DFT results

1. Se2S (C2): r2SCAN+rVV10 (remark: doubtful: it includes the strain energy of another functional's geometry) alloy formation energy referenced to the P3121 phases of selenium and sulfur 25.61 meV per atom